First-principles data

r2SCAN with HSE06 band edges run on β-HfSrS₃, nitrogen atom occupying a sulfur lattice site, 4c site at fractional coordinates (0.48, 0.25, 0.59), growth optimized for forming this defect finished: formation energy with Fermi level at valence band top (charge +3) = 1.10 eV, formation energy with Fermi level at valence band top (charge +2) = 1.73 eV, formation energy with Fermi level at valence band top (charge +1) = 2.44 eV, formation energy with Fermi level at valence band top (charge -1) = 2.76 eV